[hybrid DFT (HSE06)] CaTiSb2 in R3m: calculated bandgap energy = 0.00 eV
[DFT-PBEsol] TiSi₃C₄ in #8, (010) surface plane, 4.7 Å slab: calculated bandgap energy = 0.22 eV
[hybrid DFT (HSE06)] PtAg₂ in #10, (100) surface plane, 13.9 Å slab: calculated bandgap energy = 0.00 eV
[r2SCAN-L] V₄W in #166: calculated bandgap energy = 0.00 eV
[WC] ScAlGe, (100) thin film, ~8 Å thick, indexed on the ordered crystal's axes, outermost Al replaced by Tl: calculated bandgap energy = 0.00 eV
[hybrid DFT (HSE06)] Hf₄AlC₂Te in #187, (112̄0) surface plane, 6.7 Å slab: calculated bandgap energy = 0.00 eV
[DFT (r2SCAN)] Ta₅Ru in #123, (110) surface plane, 4.5 Å slab: calculated bandgap energy = 0.00 eV
[DFT (r2SCAN)] HoOF in R-3m, (0001) surface, 6.3 Å film: calculated bandgap energy = 2.38 eV
[MS-B86bl] Mo2CSi in P-6m2, (11-20) surface, 5.9 Å film: calculated bandgap energy = 0.00 eV
[PBEsol+DMFT] Cr₂HfVN₄ in #160: calculated bandgap energy = 0.00 eV
[DFT (LDA)] La₂Pd₆Zn in #164: calculated bandgap energy = 0.00 eV
[DFT-PBEsol] Ba₂AuAs in #71: calculated bandgap energy = 0.48 eV
[hybrid DFT (HSE06)] ScCuSe₂ in #156, (112̄0) surface plane, 7.8 Å slab: calculated bandgap energy = 2.32 eV
[DD-RSH-CAM] melilite-type dibarium magnesium disilicate: calculated bandgap energy = 8.42 eV; vs measured: Ba2MgSi2O7 (phase not stated): band gap = 7.44 eV (approximate, host of Eu-doped phosphor, photoluminescence excitation)
[DFT (r2SCAN)] CaNi₂Ga₂, (100) thin film, ≈8 Å thick, Ca → Sr substitution at the outermost Ca sites: calculated bandgap energy = 0.00 eV
[PBEsol+U] UCrO₄ in #14: calculated bandgap energy = 0.89 eV
[DFT-PBEsol] BaSrPtSi in #160: calculated bandgap energy = 0.00 eV
[HISS] Pt₂Pd₇ in #189, (101̄0) surface plane, 19.7 Å slab: calculated bandgap energy = 0.00 eV
[PBEsol+SOC] Ni₄ZnO₅, (001) thin film, ~7 Å thick ({110} of the parent cubic lattice), outermost Ni replaced by Mn: calculated bandgap energy = 0.00 eV
[HISS] LaSb2 in P21/c: calculated bandgap energy = 0.00 eV; vs measured: LaSb2 (Cmce): band gap = 0 eV (a metal, no gap)
[DFT (r2SCAN)] AgGaOS in #14, (001) surface plane, 8.7 Å slab: calculated bandgap energy = 2.11 eV
[DFT (r2SCAN)] Sc3Te4 in C2/m, (110) surface, 3.9 Å film: calculated bandgap energy = 0.00 eV
[N12-SX] Cs₂CdAsH in #11, (100) surface plane, 21.7 Å slab: calculated bandgap energy = 1.31 eV
[DFT (LDA)] LiAuC2 in P-6m2, (11-20) surface, 16.9 Å film: calculated bandgap energy = 1.17 eV